[r²SCAN] gadolinium sesquichloride (#12): density = 5.09 g/cc, energy above the lowest-energy combination of other phases = -1 meV per atom, energy of cohesion = 4.52 eV per atom; vs expt.: Gd2Cl3 (Cm): density = 5.21 g/cm³ (single crystal, X-ray density, X-ray diffraction)
[r²SCAN] pyrochlore gadolinium ruthenate: density = 7.79 g/cc, energy above the lowest-energy combination of other phases = -16 meV per atom, energy of cohesion = 6.07 eV per atom
[r²SCAN] loellingite iron diarsenide: density = 7.60 g/cc, energy above the lowest-energy combination of other phases = -42 meV per atom, energy of cohesion = 3.60 eV per atom; vs expt.: density = 7.477 g/cm³ (loellingite, X-ray density)
[r²SCAN] MgZrN2 (I41/amd): density = 5.21 g/cc, energy above the lowest-energy combination of other phases = -112 meV per atom, energy of cohesion = 5.85 eV per atom